Computed values

compound	symmetry	theory	theoretical E_g (direct) [eV]
Al3Ga2Sc3P8	Cmm2	HSE06 hybrid DFT	1.712